GaN, (Be_Ga + As_N) complex, charge +1 by r2SCAN (remark: such values missed their lab check, which had only other elements) => initial-state Ga 2p binding-energy shift from the perfect crystal (one atom 3.7 Å from the defect's centre, the lower in value of 2 sorts there) 0.28 eV, initial-state Ga 2p binding-energy shift from the perfect crystal (one atom 3.7 Å from the defect's centre, the higher in value of 2 sorts there) 1.16 eV